{"formula": "Sr3Ga2O6", "sg": "I4/mmm", "xc": "r2SCAN", "equilibrium crystal shape (ECS) elongation": 1, "degree of flatness of the equilibrium particle shape": 1.16, "area fraction of the dominant facet family in the Wulff shape [%]": 36, "average surface energy γ_avg of the Wulff particle [J m-2]": 0.91, "5 nm particle formation energy [eV per atom]": -2.548, "Wadell sphericity of the Wulff polyhedron": 0.915}
{"formula": "W3NiB3", "sg": "Cmcm", "xc": "r2SCAN", "equilibrium crystal shape (ECS) elongation": 1.06, "degree of flatness of the equilibrium particle shape": 1.03, "area fraction of the dominant facet family in the Wulff shape [%]": 30, "average surface energy γ_avg of the Wulff particle [J m-2]": 3.149, "5 nm particle formation energy [eV per atom]": -0.183, "Wadell sphericity of the Wulff polyhedron": 0.94}
{"formula": "Ta5Ni4P4", "sg": "I4/m", "xc": "r2SCAN", "equilibrium crystal shape (ECS) elongation": 1.03, "degree of flatness of the equilibrium particle shape": 1, "area fraction of the dominant facet family in the Wulff shape [%]": 24, "average surface energy γ_avg of the Wulff particle [J m-2]": 2.21, "5 nm particle formation energy [eV per atom]": -0.615, "Wadell sphericity of the Wulff polyhedron": 0.96}
{"formula": "Sc2MnNi3", "sg": "P63/mmc", "xc": "r2SCAN", "equilibrium crystal shape (ECS) elongation": 1, "degree of flatness of the equilibrium particle shape": 1.06, "average surface energy γ_avg of the Wulff particle [J m-2]": 1.891, "5 nm particle formation energy [eV per atom]": -0.228, "Wadell sphericity of the Wulff polyhedron": 0.98}